Formula & Symmetry & System & Theory & Remark & Result \\
\hline
Pd2Ni & C2/m & - & TASK & - & net spin moment 0.5 Bohr magnetons per atom \\
YScIn$_{2}$N$_{4}$ & P2$_{1}$/m & - & r2SCAN0 & - & calculated maximum bandgap in the neighbourhood of the Fermi energy 3.212 eV; calculated energy of the lowest unoccupied state relative to the highest occupied state 3.212 eV \\
Pd$_{9}$ZnBi$_{2}$ & P4/mmm & - & HSE06 & - & density of states N(E) averaged over approximately E$_{F}$ ± 0.4 eV 0.317 states/eV per atom \\
Hf$_{2}$TaS$_{4}$Se$_{2}$ & C2/m & 2D slab, 3-layer stack & r2SCAN+D3(BJ) & - & density of states N(E) averaged over approximately E$_{F}$ ± 0.2 eV 0.332 states/eV per atom \\
Pd3Ni2 & C2/c & - & PBEsol & - & cell volume per atom 13 Å³/atom \\
Ag2Zn3Ga2 & C2/m & (100) surface, 4.3 Å film & HSE06 & doubtful & density of states N(E) averaged over approximately E$_{F}$ ± 0.2 eV 0.372 states/eV per atom \\
In$_{2}$GaN$_{3}$ & P-4m2 & substitutional Sn impurity at the In site ($\mathrm{Sn_{In}}$) (site 3 of 3), 1/16 substitution & HSE06 & - & calculated maximum bandgap in the neighbourhood of the Fermi energy 0.800 eV; calculated energy of the lowest unoccupied state relative to the highest occupied state 0.000 eV \\
TiRuFeAl & F-43m & - & r2SCAN & - & density of states N(E) averaged over approximately E$_{F}$ ± 0.2 eV 0.766 states/eV per atom; avg. Fermi velocity v$_{F}$ 2.331 10⁵ m/s; spin polarisation near the Fermi level -84.12 %; elastic stiffness constant C$_{11}$ 173.4 GPa; elastic stiffness constant C$_{12}$ 162.5 GPa; elastic stiffness constant C$_{44}$ -206.8 GPa \\
SrHgO2 & R-3m & (11-20) surface, 11.5 Å film & HLE17 & - & electron affinity (EA) 3.1 eV \\
Ga8S8TeSe3 & Pmm2 & - & HSE06 & - & calculated band gap 3.1 eV \\
InGa$_{5}$Se$_{5}$S & Cm & neutral Se interstitial ($\mathrm{Se_{i}}$), 36-atom cell, μ$_{i}$ = μ$_{i}$(pure element) & PET-OMAD-S+D3(BJ) (machine-learned potential) & - & formation energy 2.1 eV \\
Ti$_{3}$Cu$_{2}$Al$_{4}$ & C2/m & (001) surface, 20.3 Å thick film & optB88-vdW & doubtful: it includes the strain energy of another functional's geometry & γ$_{surf}$ 1.7 J m⁻² \\